1. Y3AlN (space group Pm-3m), -1.6% biaxial strain in the (111) plane: r2SCAN resistivity from phonons at 300 K (in the basal plane) 24.09 μΩ cm, resistivity from phonons at 300 K (along c) 24.49 μΩ cm, electron-phonon coupling constant λ 0.220, electrons' mean free path at 300 K 9.437 nm
2. MnCo2Al (space group Fm-3m), +2.4% biaxial strain in the (111) plane, other dimensions held: PBEsol lowest optical phonon at the zone centre (negative if imaginary) 218.4 cm⁻¹
3. Y2H2SeS3 (space group Pm), -0.75% uniaxial strain along [010]: DD-r2SCANH calculated smallest direct gap 3.903 eV
4. Ca2PtPd (space group P4/mmm): LDA volume 19.5 Å³/atom
5. LaAl2Si2 (space group P-3m1): r2SCAN resistivity from phonons at 300 K (in the basal plane) 14.68 μΩ cm, resistivity from phonons at 300 K (along c) 88.03 μΩ cm, electron-phonon coupling constant λ 0.332, electrons' mean free path at 300 K 9.115 nm
6. MgZn2S3 (space group P6_3mc): r2SCAN (remark: without LO-TO splitting) highest zone-center phonon 416 cm-1
7. scheelite lutetium orthoniobate (space group I4_1/a), +1% biaxial strain in the (001) plane: PBEsol (remark: without LO-TO splitting) highest zone-center phonon 774 cm-1
8. Sr2Au2GeSi (space group P4mm), on the lattice of Sr2Rh2GeSi: r2SCAN resistivity times mean free path, ρλ (along c) 43.77 10⁻¹⁶ Ω m²